Q: What does PBEsol on HSE06 geometries give for the (Zn_Si + Sn_Si) complex in c-silicon (charge -1, spin 1/2, about C3v symmetry, nucleus: Si with 4 Si at 2.35 to 2.36 Å, 3.91 Å from the atom with the most spin, mean of 3 alike) (remark: the isotropic part lacks core polarization)?
A: The Si-29 contact hyperfine constant is -12.0 MHz and the ²⁹Si dipolar hyperfine coupling T (A∥ = a_iso + 2T) is -3.57 MHz.